fluorinated anatase TiO2(101), with 5.2 terminal F and 5.2 bridging F per nm², recoil ejection of O from the surface, outward normal impulse on the oxygen atom, bound to the surface via 3 titanium neighbors and recessed 1.99 Å from the highest atom, recoil energy 11.64 eV, one trajectory in a 1.16 nm² cell at 0 K by r²SCAN molecular dynamics → mag. moment on the O (atomic spheres, 4.6 fs) 0.00 μB, mag. moment on the O (atomic spheres, 9.59 fs) 0.00 μB, mag. moment on the O (atomic spheres, 14.62 fs) 0.00 μB, mag. moment on the O (atomic spheres, 22.68 fs) 0.99 μB, mag. moment on the O (atomic spheres, 32.88 fs) 1.23 μB, mag. moment on the O (atomic spheres, 43.87 fs) 1.33 μB
rearranged form of fluorinated β-Ga2O3(010), with terminal F and bridging F, recoil ejection of O from the surface, kick along the outward normal to the O atom, which has 4 O-Ga bonds to the surface and lies 3.01 Å below the highest atom, 1.37 nm² cell at 0 K, one trajectory after a recoil of 11.9 eV by r²SCAN molecular dynamics → mag. moment on the O (atomic spheres, 62.15 fs) 1.52 μB, mag. moment on the O (atomic spheres, 74.59 fs) 1.56 μB, mag. moment on the O (atomic spheres, 89.99 fs) 1.57 μB